formula	system	theory	largest C–W–N bond angle [deg]
gaseous W(CO)5(N2)⁺	doublet, cation of: pentacarbonyl(dinitrogen)tungsten	ωB97X-D3(BJ)	180